Formula; Symmetry; Case; Functional; Result
half-Heusler UNiSn; -; zinc replacing nickel (Zn_Ni), 1-in-8 replacement; LDA; "density of states within about 0.4 eV of the Fermi level 2.252 states/eV per atom; spin polarisation near the Fermi level 74.43 %; net spin moment of the cell 16.78 μB; largest spin moment on one atom 1.787 μB"
La2Ir2O7; Fd-3m; -; HISS; density of states within about 0.4 eV of the Fermi level 0.213 states/eV per atom
ZrCo₃B₂; R3̄m; -; HSE06; density of states within about 0.4 eV of the Fermi level 0.292 states/eV per atom
AgInSe₂; R3̄m; platinum replacing silver (Pt_Ag), 1-in-7 replacement; vdW-DF; density of states within about 0.4 eV of the Fermi level 0.281 states/eV per atom
Sr₂Pt₄NiGe₃; P4̄m2; neutral germanium vacancy (V_Ge) (4-fold site), 30-atom supercell; PBEsol; density of states within about 0.4 eV of the Fermi level 0.674 states/eV per atom
NbMo₃Al₂C₂; P3m1; -; vdW-DF3-opt1; density of states within about 0.4 eV of the Fermi level 0.523 states/eV per atom
SnGe₃Si; R3m; gallium replacing tin (Ga_Sn) (site 1 of 2), 1-in-6 replacement; HSE06; density of states within about 0.4 eV of the Fermi level 0.081 states/eV per atom
Sc₈Si₃Te₄Se; R3̄m; neutral antisite tellurium on the silicon sublattice (Te_Si), 32-atom supercell; GAM; density of states within about 0.4 eV of the Fermi level 0.415 states/eV per atom